r2SCAN+rVV10 predicts that the reaction Ge-S + H2S → Ge-SH + H-S of one molecule with one Ge-S bond in GeS2 glass (prior to gas exposure, at one typical 2.21 Å bond between the Ge to be attacked (bound to 4 S) and the leaving S (bound to 2 Ge, bond angle 98°)) (remark: a learned potential made the glass) has a net Bader charge of the germanium atom under attack of 1.34 e and a partial charge (Bader) on the leaving S of -0.70 e.